Within r2SCAN+rVV10, Ag2NaCsSe2 [P-3m1] is found to have an E_form of -0.77 eV/atom.
Sn-119 Mossbauer data on SnMgK2Br6 [P2_1/c] was studied in r2SCAN+rVV10, where its Sn isomer shift relative to CaSnO3 or SnO2 equals 4.24 mm/s, its nuclear quadrupole splitting of Sn equals -0.11 mm/s, its principal EFG component V_zz at the Sn site equals 1.21 ×10²¹ V/m² and its η of the EFG at Sn equals 0.64.
Cu2MgLa [R-3m] was studied in DFT (r2SCAN), where its ε_2 at 3 eV excluding the intraband (Drude) term equals 9.5 and its ε_2 at 5 eV excluding the intraband (Drude) term equals 7.1.
Ga5Ru6Mn [Cmmm] was studied in DFT (r2SCAN), where its density of states at the Fermi level equals 0.74 per eV per atom.
In2Mg6Sr [P4/mmm] was studied in DFT (r2SCAN), where its position of the reflectivity dip equals 490 nm and its R at the reflectance dip equals 71 %.
Co2Na7RbO6 [C2/m] was studied in hybrid DFT (HSE06), where its calculated band-gap energy equals 2.64 eV.
RhWB [Cmcm] was studied in DFT (r2SCAN), where its per-atom electron population of the occupied W(5d) states equals 4.8, its mean energy of the filled tungsten 5d states measured from the Fermi level equals -3.82 eV, its per-atom electron population of the occupied Rh(4d) states equals 8.2, its mean energy of the filled rhodium 4d states measured from the Fermi level equals -3.14 eV, its per-atom electron population of the occupied B(2p) states equals 2.6 and its mean energy of the filled boron 2p states measured from the Fermi level equals -5.91 eV.
ZnPdYSi2 [I-4m2] was studied in DFT (r2SCAN), where its average Bader charge of Y equals 1.70 e, its average Bader charge of Pd equals -0.93 e, its average Bader charge of Zn equals 0.16 e and its average Bader charge of Si equals -0.47 e.
Within r2SCAN+rVV10 shifted to the HSE06 gap, VBeKTe3 [P2_1/m] is found to have a n(589 nm) at 39° from the a axis of 2.99, a n_b(589 nm) of 3.17 and an index of refraction at 589 nm for light polarized 17° from the c-axis of 3.18.
Rh2W [Pnma] was studied in DFT (r2SCAN), where its ρλ along the worst axis equals 19.9 ×10⁻¹⁶ Ω m².
ZnGe2As3 [Cc] was studied in DFT (r2SCAN), where its principal EFG component V_zz at the Zn site equals 1.01 ×10²¹ V/m², its η of the EFG at Zn equals 0.97, its unsigned quadrupole coupling constant (QCC) of Zn equals 2.99 MHz and its highest ν_NQR(Zn) equals 0.794 MHz.
Within DFT (r2SCAN), Mg3K2RbH9 [R-3m] is found to have a per-atom electron population of the occupied Rb(4p) states of 6.0, a DOS-weighted average of E − E_VBM over occupied Rb 4p states of -10.14 eV, a per-atom electron population of the occupied K(3p) states of 6.0, a DOS-weighted average of E − E_VBM over occupied K 3p states of -13.13 eV, a per-atom electron population of the occupied H(1s) states of 1.7 and a DOS-weighted average of E − E_VBM over occupied H 1s states of -1.76 eV.
Within DFT (r2SCAN), potassium neodymium tetraphosphate (KNdP4O12) [C2/c] is found to have an elastic tensor component C44 of 27.6 GPa, an elastic tensor component C55 of 28.6 GPa, an elastic tensor component C66 of 23.8 GPa, an elastic tensor component C15 of -2.2 GPa, an elastic tensor component C25 of 3.6 GPa and an elastic tensor component C35 of -0.7 GPa.
Within DFT (r2SCAN), IrFe2Ti [P4/mmm] is found to have a volume-specific absorption cross-section σ_abs/V of a small sphere in H₂O (400–700 nm) of 9.4 μm²/μm³ and a volume-specific absorption cross-section σ_abs/V of a small sphere in H₂O (700–1350 nm) of 3.3 μm²/μm³.
Within DFT (r2SCAN), C14 Laves phase Na2Cs [P6_3/mmc] is found to have a per-atom electron population of the occupied Cs(5p) states of 6.0 and a mean energy of the filled cesium 5p states measured from the Fermi level of -10.88 eV.
Within DFT (r2SCAN), RuAlBa2O6 [R-3m] is found to have an energy offset ΔE to the next same-spin valence band of 0.03 eV.